Simulation summary

When hexagonal lithium iodide is calculated with DFT (PBEsol), the bulk modulus B0 is 16 GPa. As measured, LiI (NaCl structure, Fm-3m) has a bulk modulus of 17.26 GPa (ultrasonic).

We ran DFT (PBEsol) on A15 Ti₃Ir and found that its electronic density of states near the Fermi level (within about 0.2 eV) is 1.353 states/eV per atom.